DFT results

DFT (r2SCAN) predicts that Fe2Ge in P6/mmm has a magnetic moment per atom of 0.00 Bohr magnetons per atom.
r²SCAN+rVV10 predicts that Rb2BaPb in Fm-3m has a magnetic moment per atom of 0.00 Bohr magnetons per atom.
DFT (r2SCAN) gives LaPtSi2 in Cmcm a magnetic moment per atom of 0.00 Bohr magnetons per atom.
r²SCAN+rVV10 gives Sr2NHF2 in P3m1 a magnetic moment per atom of 0.00 Bohr magnetons per atom.